Calculated properties

1. Cu₂CdGeTe₄(110) [I4̄2m] covered by Sb(0001) [R3̄m]: r2SCAN+rVV10 with HSE06 band edges (remark: this method failed a lab check: a barrier's change between two metals on one substrate) Schottky barrier to the conduction band -0.04 eV, Schottky barrier to the valence band 0.56 eV